| compound | space group | measured | theory | remark | formation enthalpy [eV/atom] |
|---|---|---|---|---|---|
| Y2CdZrO6 | P21/c | - | MACE-MPA-0+D3(BJ) (machine-learned potential) | - | -3.12 |
| Mo1 Se2 Te2 W1 | P3m1 | - | GGA-PBE | doubtful: it includes the strain energy of another functional's geometry | -0.31 |
| C2 Se2 Zn1 | Pc | - | PET-OMAD-S (machine-learned potential) | - | 0.81 |
| K3 Nb1 O8 | I-42m | - | SevenNet-0 (machine-learned potential) | - | -1.41 |
| Cl8 Li6 Zn1 | Fm-3m | - | GGA-PBEsol | - | -1.74 |
| ordered Zr0.5Ti0.5N | R-3m | - | SevenNet-0 (machine-learned potential) | - | -1.71 |
| Hf1 O6 Pb2 Ti1 | R3m | - | SevenNet-0 (machine-learned potential) | - | -2.47 |
| HfMo2N3 | P-6m2 | - | WC | doubtful: it includes the strain energy of another functional's geometry | -0.85 |
| VN (vanadium mononitride) | P63/mmc | VN (Fm-3m): formation enthalpy = -217.1 kJ/mol (298.15 K) | MACE-MPA-0 (machine-learned potential) | - | -0.97 |
| As1 Ga1 P1 Sb1 | R3m | - | MACE-MPA-0 (machine-learned potential) | - | -0.03 |
| Fe3 Sn1 | Fm-3m | - | GGA-PBE | - | 0.08 |
| Al1 Ga2 In1 O6 | Cm | - | MACE-MPA-0 (machine-learned potential) | - | -2.14 |
| Co1 Rh1 | P-6m2 | - | LDA | - | 0.09 |
| Al1 As2 Ga3 Sb2 | Cm | - | GGA-PBE | - | -0.24 |
| Ni1 Pt1 Si4 V2 | Pm | - | WC | doubtful: it includes the strain energy of another functional's geometry | -0.43 |
| Er2CoO4 | Cmce | - | PBE+U | - | -3.10 |
| ordered AlSe0.5S0.5 | R3m | - | PBE+D3(BJ) | - | -0.78 |
| C1 Ge7 | Amm2 | - | SevenNet-l3i5 (machine-learned potential) | - | 0.29 |
| chalcopyrite silver thiogallate | - | formation enthalpy = -302.8 kJ/mol, or -0.7846 eV/atom (298 K, EMF) | MACE-MPA-0 (machine-learned potential) | - | -0.53 |
| Ag1 Nb1 S3 | R3c | - | r²SCAN | - | -0.68 |
| Bi2 F2 Nb1 Sb1 | P-6m2 | - | LDA | - | -0.84 |
| Al1 As2 P1 Sc2 | P-6m2 | - | GGA-PBEsol | - | -0.55 |
| Fe1 K1 O9 P3 | R3 | - | PBE+U | - | -2.58 |
| H3 Pb1 Zr1 | Cmcm | - | GGA-PBE | - | -0.12 |